- InSc4C2S in P-6m2: r²SCAN shortest Sc–C distance 2.30 Å, shortest Sc–S distance 2.64 Å, shortest Sc–In distance 3.26 Å
- RhUSb in F-43m: r²SCAN total magnetic moment per atom 0.00 μB per atom
- MgSb2Se4 in Cmc21: r²SCAN+rVV10 average Bader charge of Mg 1.67 e, average Bader charge of Sb 1.03 e, average Bader charge of Se -0.93 e
- SnYTe3 in C2/m: r²SCAN+rVV10 450 nm reflectance 47 %, 550 nm reflectance 47 %, 633 nm reflectance 45 %, 650 nm reflectance 45 %
- ZnIr4La in P-6m2: r²SCAN electron occupation of the 3d subshell per zinc atom 9.9, occupied Zn 3d band center relative to the Fermi level -7.54 eV
- K2MnP2O7 in P21/c: r²SCAN+U second-order elastic constant C46 0.7 GPa
- GaBiSr2Se5 in Cmc21: r²SCAN+rVV10 bulk modulus K 45 GPa
- GaPtZr4 in I422: r²SCAN second-order elastic constant C11 174 GPa, second-order elastic constant C12 109 GPa, second-order elastic constant C13 106 GPa, second-order elastic constant C33 162 GPa, second-order elastic constant C44 44.7 GPa, second-order elastic constant C66 5.2 GPa